Within HSE12s, the ZrTaIr2 (110) surface (space group P4/mmm) (4.2 Å film) is found to have a mean density of states in a window of roughly ±0.2 eV centred on E_F of 0.707 states/eV per atom.
Within HSE03, a (10-10) film of Rb2LiCrI6 (about 14 Å thick (on the ordered crystal's own axes)) is found to have an electron affinity (EA) of 3.81 eV.